Computed values

BSG dielectric containing four boron atoms per 15 silicon atoms (represented by Si30B8O72), reaction Si-O + H2 → Si-H + H-O of one molecule with one Si-O bond, at one 1.63 Å bond picked for a low transition state and for a low product, with the attacked Si bonded to 4 O, and the leaving O to 1 B and 1 Si at an angle of 137° to the bond; r²SCAN on r²SCAN+rVV10 geometries (remark: barely checked against measurements; the glass is a bond-switching model; probably about 0.2 eV too low, to judge by coupled cluster on molecules); transition-state energy (relative to the free gas and the empty glass): 2.20 eV; activation barrier (from the molecule's lowest state beside the bond): 2.03 eV